Calculated properties

Compound, Symmetry, Case, Method, Mean atomic volume [Å3/atom]
Zr-Mo-Cu compound Zr3MoCu2, P4/mmm, -, PBEsol, 17.3
Ti-Fe-Ga compound Ti3Fe2Ga3, P-62m, -, MACE-MPA-0 (machine-learned potential), 14.2
sodium silver telluride (NaAgTe), P63/mmc, -, HSE06, 26.8
HfNb3C4, Cmmm, -, HSE06, 11.3
Pb7Si3, R3m, -, HISS, 33.7
magnesium beryllium cadmium telluride (Mg3Be2CdTe6), Cm, -, r²SCAN, 30.0
Nb-Cu-Al compound NbCuAl, P63/mmc, -, vdW-DF3-opt1, 14.8
cadmium germanium nitride, I-4m2, -, rev-vdW-DF2, 20.9
As1 B3 P1 Sb1, Imm2, -, r²SCAN, 14.4
lutetium tantalum sulfide (LuTaS4), C2/c, uniaxially strained by +0.5% along [001], HSE06, 21.1
Cs2 Na2 S3 Se1 Zr1, P1, -, PET-OMat-S (machine-learned potential), 39.0
Ti6ZnSi, Pm-3, -, BEEF-vdW, 15.9